DFT results

At the HSE level, Ru7Al3 in C2/m (on the lattice of Ru7Ga3) shows a DOS near E_F (about ±0.2 eV) of 0.355 states/eV per atom.
At the HSE level, Co₂Ga₂Se₅ in P3̄m1 (pressure: 3 GPa) (remark: doubtful) shows a DOS near E_F (about ±0.2 eV) of 0.146 states/eV per atom.
According to GGA-PBEsol, GaPtSc₂ in P4/mmm has a DOS near E_F (about ±0.2 eV) of 0.475 states/eV per atom, an average v_F of 4.798 10⁵ m/s, an isotropic Poisson ratio (VRH) of 0.315, a polycrystalline P-wave velocity of 4.592 km/s, a speed of sound (shear waves, polycrystal) of 2.388 km/s and a Debye temperature (elastic) of 305.1 K.
At the vdW-DF2 level, CSe₂ in P3̄m1 shows a DOS near E_F (about ±0.2 eV) of 0.818 states/eV per atom, an average v_F of 4.533 10⁵ m/s and an E − E(R3̄c) of 946.7 meV/atom.
According to r²SCAN, FeMn₄Pt₃ in Pmmm has a DOS near E_F (about ±0.2 eV) of 0.320 states/eV per atom, a spin polarisation in the vicinity of the Fermi level of -2.28 % and a largest local magnetic moment (spin contribution) of 3.949 μ_B.
According to GGA-PBEsol, As₂CuTb in P4/nmm (under biaxial strain of +1.5% in the (001) plane) has a DOS near E_F (about ±0.2 eV) of 1.926 states/eV per atom, a spin polarisation in the vicinity of the Fermi level of -83.68 %, a largest local magnetic moment (spin contribution) of 5.915 μ_B, an energy relative to the unstrained structure of 4.391 meV/atom and a direction-averaged in-plane stress σ_ip (positive for tension) of 2.426 GPa.
At the WC level, BaPdSiGe2 in I4mm (+2.25% biaxial strain in the (001) plane, other dimensions held) shows a DOS near E_F (about ±0.2 eV) of 0.398 states/eV per atom.
According to BLYP, Ag₃Mn in Pm3̄m (remark: not the ground state) has a DOS near E_F (about ±0.2 eV) of 0.674 states/eV per atom, an average v_F of 5.348 10⁵ m/s, a spin polarisation in the vicinity of the Fermi level of -53.80 % and a largest local magnetic moment (spin contribution) of 4.183 μ_B.
At the r²SCAN level, Nb6MoPd in I4/mmm shows a DOS near E_F (about ±0.2 eV) of 0.731 states/eV per atom.
At the LDA (VWN)+SOC level, MgGa6Al in P4/mmm (at 10 GPa) shows a DOS near E_F (about ±0.2 eV) of 0.346 states/eV per atom.
At the r²SCAN level, MoRuCo in Amm2 shows a DOS near E_F (about ±0.2 eV) of 0.925 states/eV per atom.
According to r²SCAN, PrRbSe₂ in R3̄m (pressure: 1 GPa) (remark: doubtful) has a DOS near E_F (about ±0.2 eV) of 0.752 states/eV per atom.
According to DFT-LDA, Bi₂SSc₂Tl₂ in I4/mmm has a DOS near E_F (about ±0.2 eV) of 0.247 states/eV per atom.
At the GGA-PBEsol level, MnRh₅ in P3̄m1 shows a DOS near E_F (about ±0.2 eV) of 1.256 states/eV per atom, a spin polarisation in the vicinity of the Fermi level of 3.16 % and a largest local magnetic moment (spin contribution) of 1.213 μ_B.
At the r²SCAN level, NiPdSn₂ in P4mm (under biaxial strain of +3% in the (001) plane) shows a DOS near E_F (about ±0.2 eV) of 0.407 states/eV per atom, an average v_F of 5.727 10⁵ m/s, an energy relative to the unstrained structure of 18.34 meV/atom and a direction-averaged in-plane stress σ_ip (positive for tension) of 5.173 GPa.
According to HSE, As2Sb2Se3Te3 in Pm has a DOS near E_F (about ±0.2 eV) of 0.058 states/eV per atom.
According to r²SCAN, AlPd₃ in Pm3̄m has a DOS near E_F (about ±0.2 eV) of 0.754 states/eV per atom, an average v_F of 3.669 10⁵ m/s, an arithmetic mean of the Voigt and Reuss shear moduli of 57.40 GPa, a polycrystalline Young's modulus (Hill) of 156.0 GPa, a C11 of 222.7 GPa and a C12 of 164.5 GPa.
At the vdW-DF-C09 level, In₃Ni₄SbSn₂ in P3m1 (with the lattice vectors of Pd₄In₃Sn₂Sb) shows a DOS near E_F (about ±0.2 eV) of 0.471 states/eV per atom.
At the optB88-vdW level, Al₃CoCu₂ in P4/mmm shows a DOS near E_F (about ±0.2 eV) of 0.345 states/eV per atom, a spin polarisation in the vicinity of the Fermi level of -15.77 % and a largest local magnetic moment (spin contribution) of 0.494 μ_B.
At the r²SCAN level, Ir₃Re₂Zn in P4/mmm shows a DOS near E_F (about ±0.2 eV) of 0.647 states/eV per atom.
According to r2SCAN+SOC, ordered ZrTa₁.₅Nb₀.₅N in P4mm (under biaxial strain of -1.6% in the (001) plane) has a DOS near E_F (about ±0.2 eV) of 0.610 states/eV per atom, an energy relative to the unstrained structure of 7.849 meV/atom and a direction-averaged in-plane stress σ_ip (positive for tension) of -5.332 GPa.
At the r²SCAN level, Mg3NbAu4 in P4/mmm (+2% biaxial strain in the (001) plane) (remark: doubtful: the k-mesh, or the interpolation on it, may be too coarse) shows a DOS near E_F (about ±0.2 eV) of 0.389 states/eV per atom.
At the GGA-PBEsol level, Ta5WMn4 in P4/mmm (at 12 GPa) shows a DOS near E_F (about ±0.2 eV) of 0.509 states/eV per atom.
At the r²SCAN level, CGe₄Sn in Cm (uniaxially strained by -1.5% along [001]) shows a DOS near E_F (about ±0.2 eV) of 0.088 states/eV per atom, an energy relative to the unstrained structure of 1.655 meV/atom and a longitudinal stress in uniaxial tension (+) or compression (−) of -1.598 GPa.